First-principles data

formula	symmetry	method	net moment [μB per atom]
Ca3SbN	P6_3/mmc	HSE06	0.00